{"compound": "Ca2RhPt3Si4", "space_group": "P-4m2", "method": "PBEsol", "N(E) within ~0.4 eV of EF [states/eV per atom]": 0.403}
{"compound": "Rb2As3", "space_group": "Fmmm", "system": "neutral O interstitial, 30-atom cell, Rb-rich", "method": "MACE-MPA-0 (machine-learned potential)", "E_form [eV]": -2.30}
{"compound": "IrLa2Ge3", "space_group": "P6/mmm", "system": "Ru atom occupying an Ir lattice site, sublattice concentration 1/4", "method": "PBEsol", "substitutional energy [eV]": 0.79}
{"compound": "NiLa3Si3 (010) surface", "space_group": "Imm2", "system": "film 8.7 angstroms in thickness", "method": "r²SCAN", "γ_surf [J/m^2]": 1.35}
{"compound": "SnIn6Ag12", "space_group": "R-3", "system": "neutral In monovacancy, 38-atom supercell, elemental reference states", "method": "HSE06", "remark": "doubtful: it includes the strain energy of another functional's geometry", "E_form [eV]": 0.12}
{"compound": "PdCo", "system": "film with its surfaces parallel to the (0001) planes, ~8 Å thick ({111} of the parent cubic lattice), outermost Pd replaced by Pt", "method": "r²SCAN", "N(E) within ~0.2 eV of EF [states/eV per atom]": 0.674, "electron spin polarization in an energy window around EF [%]": -52.09, "largest atomic spin magnetic moment [μ_B]": 2.100}
{"compound": "vanadium(IV) oxyfluoride (VOF2)", "space_group": "Cc", "method": "PBEsol", "lattice parameter along the a axis [Å]": 9.163, "lattice parameter b [Å]": 5.247, "lattice parameter c [Å]": 5.247}
{"compound": "InAg3Mg4", "space_group": "P4/mmm", "system": "Ga atom occupying an In lattice site, sublattice concentration 1/4", "method": "r²SCAN", "N(E) within ~0.4 eV of EF [states/eV per atom]": 0.257}
{"compound": "LaYIrGa", "space_group": "Amm2", "system": "(010) surface, 10.4 Å film", "method": "HSE06", "workfunction [eV]": 2.89}
{"compound": "LaIrAl", "space_group": "Pnma", "system": "neutral Ir vacancy, 24-atom cell", "method": "rev-vdW-DF2", "N(E) within ~0.4 eV of EF [states/eV per atom]": 0.610}
{"compound": "Pt2Co (100) surface", "space_group": "I4/mmm", "system": "film 6.7 angstroms in thickness", "method": "HISS", "remark": "doubtful", "workfunction [eV]": 4.56}
{"compound": "Ni3PdPt2", "space_group": "P3m1", "method": "r²SCAN", "magnetic moment [μB per atom]": 0.57}
{"compound": "CaY2O2", "space_group": "I4/mmm", "system": "(100) surface, 5.8 Å film", "method": "HSE06", "remark": "doubtful", "N(E) within ~0.2 eV of EF [states/eV per atom]": 0.399}
{"compound": "SnSiTe3", "space_group": "P-31m", "system": "free-standing 2D crystal, number of layers: 2", "method": "rVV10", "workfunction [eV]": 5.03}
{"compound": "GaAuZr", "space_group": "F-43m", "method": "PET-OMat-S (machine-learned potential)", "remark": "without LO-TO splitting", "highest-frequency Γ mode without LO–TO splitting [cm⁻¹]": 188}
{"compound": "Sn2Ge3Te5", "space_group": "Cm", "system": "(010) surface, 6.4 Å film", "method": "HSE06", "EA [eV]": 4.15}
{"compound": "LaY5As5P", "space_group": "Cm", "method": "r²SCAN", "mean bond length at the As site for 6-fold coordination [Å]": 2.940, "mean bond length at the P site for 6-fold coordination [Å]": 2.901}
{"compound": "In2K3Br5 (110) surface", "space_group": "I4/mmm", "system": "film 9.8 angstroms in thickness", "method": "HSEsol", "calculated band-gap energy [eV]": 2.88}
{"compound": "MnYb2S4 thiospinel", "system": "neutral Yb-on-Mn antisite defect, 28-atom supercell, elemental reference states", "method": "r²SCAN", "remark": "doubtful: it includes the strain energy of another functional's geometry", "E_form [eV]": -1.18}
{"compound": "Co4PtCu3O8", "space_group": "R-3m", "method": "r²SCAN", "atomic volume [Å3/atom]": 9.9}
{"compound": "Y3GeTe2", "space_group": "P-3m1", "method": "PET-OMAD-S (machine-learned potential)", "bulk modulus K [GPa]": 64}
{"compound": "Fr2GeP2", "space_group": "Ibam", "system": "neutral Ge-on-P antisite defect, 30-atom supercell, elemental reference states", "method": "PBEsol", "E_form [eV]": 1.19}
{"compound": "Sn3Br2I4", "space_group": "P-3m1", "system": "neutral I vacancy (site 2 of 2), 36-atom cell", "method": "DD-r²SCANH", "remark": "doubtful", "calculated largest gap near EF [eV]": 0.918}
{"compound": "ZnCu6Ni", "space_group": "P4/mmm", "system": "Pt atom occupying a Cu lattice site (site 1 of 2), sublattice concentration 1/24", "method": "PET-MAD-S 1.6 (machine-learned potential)", "substitutional energy [eV]": -0.55}